When the initial uptake of Mo(CO)6 after the inhibitor 1,3-dimethylimidazol-2-ylidene (100 Pa; a full layer wherever it stays) on bare W(110) versus amorphous Si3N4 with 4.3 NH2 and 4.3 NH per nm² (precursor at 10 Pa) is calculated with transition-state theory on r2SCAN+rVV10 (no better than guessing on published processes) (remark: this method missed its lab check on sticking probabilities; first steps on ideal surfaces, not a film's selectivity; one patch of a glass that a learned potential made; the slab has a lower form; this approach missed its lab check on selectivity; uptake on W(110) is rough), the log10 of the uptake selectivity for W(110) over Si<sub>3</sub>N<sub>4</sub> (ratio of rates) at 150 °C is 10.7, the log10 of the uptake selectivity for W(110) over Si<sub>3</sub>N<sub>4</sub> (ratio of rates) at 250 °C is 8.7 and the log10 of the uptake selectivity for W(110) over Si<sub>3</sub>N<sub>4</sub> (ratio of rates) at 350 °C is 7.3.